First-principles data

CAM-B3LYP gives Cd2ScIn3O8 (R-3m) (remark: doubtful: it includes the strain energy of another functional's geometry) an energy of mixing ΔE_mix (reference states: CdIn2O4 and CdSc2O4, both in space group Fd-3m) of 14.84 meV per atom.